DFT results

Within WC, CdZnTe2 (space group P-4m2, tetragonal) is found to have an electron band mass of 0.07 m_0.
Within revPBE+D3(BJ), CaAlSiH (space group P3m1, trigonal) (-1% biaxial strain in the (0001) plane) is found to have a calculated minimum direct energy gap of 1.270 eV.
Within MACE-MPA-0 (machine-learned potential), silver subfluoride (Ag2F) (space group P-3m1, trigonal) (+1% uniaxial strain along [1-100]) is found to have a min. optical phonon freq. at Γ (imag. as negative) of 78.89 cm-1.
Within PBEsol, GeSi7 (space group R3m, rhombohedral) is found to have a single-crystal elastic constant C33 of 188.1 GPa, a single-crystal elastic constant C44 of 54.89 GPa, a Hill-averaged Poisson ratio of 0.227, a theoretical Vickers hardness (Hv, empirical model) of 9.164 GPa, a longitudinal sound speed in the polycrystalline material of 7.907 km s⁻¹ and a S-wave velocity of the polycrystalline material of 4.702 km s⁻¹.